Simulation summary

With DFT (r2SCAN), we obtain for the Li_Al–Mg_Al pair in AlN (lowest-energy structure taken separately for each charge) (remark: the pair may not be bound; not checked against measurements) a V_rel (q = -2, EF = VBM) of 8.5 Å^3, an Ω_rel for q = -2 with EF at the conduction-band minimum of -5.0 Å^3, a change in formation energy per unit tensile biaxial strain in the (001) plane for charge state -2 with the Fermi level at the valence band maximum of -468 meV/%, a dE_f/dε for uniaxial stress ∥ [100] (ε > 0 in tension, q = -2, EF = E_VBM, min. over orientations) of -169 meV/% and an upper limit over orientations of the formation energy vs. tensile strain slope, uniaxial stress along [100], charge -2, Fermi energy at the valence band edge of -166 meV/%.
With PBEsol ΔSCF on r²SCAN+rVV10 geometries, we obtain for an O atom (in C10H14IrO4; bonded to C and Ir; O-C 1.28 Å, O-Ir 1.99 Å; one of 2 alike) of the adsorbed product of the step O-H* + Ir(acac)3 → O-Ir(acac)2* + Hacac on surface-hydroxylated (0001) α-Al2O3 (areal density of bridging OH = 15.3 nm⁻²) (coverage 0.73 × 10¹⁴ cm⁻²) (remark: its lab check passed, but had no case like this; the product may have lower forms) a ΔEB(O 1s) relative to the substrate line of 1.91 eV.
With one-shot HSE06 on r²SCAN+rVV10 orbitals and geometries, we obtain for a vacuum-separated ZrO2 (010) slab containing 6 cation planes and constructed from the non-centrosymmetric orthorhombic structure (space group Pca2_1) (c as polar axis, peroxo groups on both surfaces from 1 additional O per 27 Å² on each) (remark: not checked against measurements; the bare film is only metastable) a ΔE_rxn for bare film + O2 → surface peroxide, per O added (negative if exothermic) of 0.264 eV and an ionization potential change ΔI compared with the bare slab (bulk valence band top to vacuum level, both faces averaged) of 0.03 eV.
With r²SCAN ΔSCF on r²SCAN+rVV10 geometries, we obtain for a Cl atom (in Cl4Ta; bonded to Ta, and to Ta of the surface; one of 2 alike) of the adsorbed product of the step TaCl5 → TaCl4* + Cl* on uncovered (110) face of tantalum (coverage 0.81 × 10¹⁴ cm⁻²) (remark: not checked against measurements; the product may have lower forms) a ΔEB(Cl 2p3/2) + Φ(adsorbate-free surface), relative to the average over 5 Cl bonded to Ta in gaseous TaCl5 of -1.87 eV, an initial-state part of the Cl 2p3/2 shift (relative to Cl bonded to Ta in gaseous TaCl5, a mean over 5 such atoms, after adding the adsorbate-free surface's work function) of 0.52 eV and a final-state (screening) part of the Cl 2p3/2 shift (relative to Cl bonded to Ta in gaseous TaCl5, a mean over 5 such atoms, after adding the adsorbate-free surface's work function) of -2.39 eV.